Compound  System  Theory  Remark  Shortest Al-N bond distance [angstrom]  Largest bond length d(Al–N) [angstrom]  Surface–adsorbate Al–Xe bond length [angstrom]
bare AlN(10-10) surface  surface Al atom (bonded to 3 N, and to Xe of the adsorbate; 0.1 Å below the adsorbate-free surface's top heavy atom) beside reacted XeF2 (split into Xe (on Al) and 2 × F (on Al)), coverage 1.08 per nm²  r2SCAN+rVV10  other products may be lower  1.77  1.85  2.96